DFT results

When a CoAgAl$_{2}$(110) slab (space group Fm$\bar{3}$m, cubic) (8.5 Å slab) is calculated with PET-OMat-S (machine-learned potential), the surface energy is 0.95 J/m².
When the (100) surface of Na2CdSnS4 (space group I-4) (12.9 Å film) is calculated with PET-OMat-S (machine-learned potential), the surface energy is 0.31 J/m².
We ran HSE12s on a U$_{2}$W(100) slab (space group I4/mmm, tetragonal) (6.8 Å slab) (remark: doubtful: it includes the strain energy of another functional's geometry) and found that its surface energy is 2.28 J/m².
We ran HSE06 on a CaSn$_{2}$Bi$_{2}$(0001) slab (space group R$\bar{3}$m, rhombohedral) (8.9 Å slab) (remark: doubtful: it includes the strain energy of another functional's geometry) and found that its surface energy is 0.23 J/m².
When a strontium dioxide(100) slab (space group Immm, orthorhombic) (10.5 Å slab) is calculated with PBEsol, the surface energy is 0.84 J/m².
When a PuRh$_{3}$(111) slab (space group Pm$\bar{3}$m, cubic) (6.8 Å slab) is calculated with MACE-MPA-0 (machine-learned potential), the surface energy is 1.53 J/m².
We ran r2SCAN on a Cs$_{2}$NaTiBr$_{6}$(110) slab (space group Fm$\bar{3}$m, cubic) (7.7 Å slab) (remark: doubtful: the reference from which the result counts may be unsound) and found that its surface energy is 0.15 J/m².
When a TiVN(100) slab (space group P4/nmm, tetragonal) (6.0 Å slab) is calculated with SevenNet-l3i5 (machine-learned potential), the surface energy is 2.53 J/m².
When a NbRh$_{2}$Al$_{3}$(110) slab (space group P4/mmm, tetragonal) (10.4 Å slab) is calculated with r2SCAN, the surface energy is 2.04 J/m².
When a Hf$_{2}$Nb$_{3}$TiC$_{6}$(100) slab (space group C2/m, monoclinic) (14.3 Å slab) is calculated with PET-OMat-S (machine-learned potential), the surface energy is 3.10 J/m².
When a Pd$_{2}$Au$_{2}$Ag$_{3}$(110) slab (space group C2/m, monoclinic) (7.3 Å slab) is calculated with PBEsol, the surface energy is 1.56 J/m².
We ran r2SCAN on a CaRhSb$_{2}$(100) slab (space group P4/nmm, tetragonal) (6.5 Å slab) and found that its surface energy is 0.86 J/m².
When a Ga$_{3}$N$_{2}$P(100) slab (space group C2, monoclinic) (10.1 Å slab) is calculated with PBEsol, the surface energy is 0.97 J/m².
When a NiTaO$_{4}$(110) slab (space group I4$_{1}$md, tetragonal) (4.6 Å slab) is calculated with PET-OMat-S (machine-learned potential), the surface energy is 0.88 J/m².
We ran optB88-vdW on an Y$_{3}$C(11$\bar{2}$0) slab (space group R$\bar{3}$m, rhombohedral) (8.9 Å slab) (remark: doubtful: it includes the strain energy of another functional's geometry) and found that its surface energy is 1.27 J/m².
When a Ti$_{5}$Ta(10$\bar{1}$0) slab (space group P$\bar{6}$2m, hexagonal) (4.3 Å slab) is calculated with EAM (force field), the surface energy is 1.48 J/m².
When the (10-11) surface of Pd2AuBi4 (space group R-3m) (7.8 Å film) is calculated with r²SCAN+SOC (remark: doubtful: it includes the strain energy of another functional's geometry), the surface energy is 0.39 J/m².
We ran MEAM (force field) on a TiV$_{2}$(10$\bar{1}$0) slab (space group P6$_{3}$/mmc, hexagonal) (4.3 Å slab) and found that its surface energy is 2.80 J/m².
When the (110) surface of Li2O (space group P42/mnm) (12.1 Å film) is calculated with HSE06, the surface energy is 0.70 J/m².
We ran HSE06 on an Ag$_{4}$Cu$_{3}$(001) slab (space group C2/m, monoclinic) (7.5 Å slab) (remark: doubtful: it includes the strain energy of another functional's geometry) and found that its surface energy is 0.91 J/m².
We ran EAM (force field) on a Ta$_{3}$WMo$_{8}$(001) slab (space group Immm, orthorhombic) (9.5 Å slab) and found that its surface energy is 2.34 J/m².
We ran PBEsol on a Mn$_{2}$Co(001) slab (space group I4$_{1}$/amd, tetragonal) (10.4 Å slab) (remark: not the ground state; doubtful: the cells may be in different spin or electronic states, so their differences needn't come from the stated change) and found that its surface energy is 3.23 J/m².
When a Nb$_{2}$AsP(010) slab (space group Imm2, orthorhombic) (15.3 Å slab) is calculated with r2SCAN, the surface energy is 2.45 J/m².
When the (100) surface of Ca2CuO3 (space group Immm) (8.1 Å film) is calculated with HSEsol (remark: doubtful: it includes the strain energy of another functional's geometry), the surface energy is 1.66 J/m².